{"compound": "polar orthorhombic (Pca21) Hf0.75Zr0.25O2 with Ba on 3.12% of the cation sites and compensating vacancies on 1.56% of the O sites", "system": "zero stress, single Hf23Zr8BaO63 SQS cell, homogeneous polarization switching with polar and spacer layers interchanged", "method": "r2SCAN+rVV10", "remark": "not checked against measurements", "energy offset of the reversed-polarization state from the starting state, without dopant migration [meV per formula unit]": 29.2, "spontaneous polarization Ps (half the switched charge along c) [μC cm⁻²]": 48.9}
{"compound": "HfO2 (polar orthorhombic, No. 29) doped with Ca and W on 6.25% and 6.25% of the cation sites respectively", "system": "zero stress, single Hf28Ca2W2O64 SQS cell, homogeneous polarization switching with polar and spacer layers interchanged", "method": "r2SCAN+rVV10", "remark": "not checked against measurements", "energy offset of the reversed-polarization state from the starting state, without dopant migration [meV per formula unit]": -4.0, "spontaneous polarization Ps (half the switched charge along c) [μC cm⁻²]": 53.7}